First-principles data

r²SCAN on HSE06 geometries run on rutile tin(IV) oxide, In_Sn–Sb_Sn complex, charge +1, spin 1/2, about Cs symmetry, nucleus: Sn with 6 O at 2.07 to 2.08 Å, 3.7 Å from the atom with the most spin (remark: the isotropic part lacks core polarization) finished: isotropic ¹¹⁹Sn hyperfine coupling a = 24.6 MHz, axial ¹¹⁹Sn hyperfine coupling b (A∥ = a + 2b) = -0.39 MHz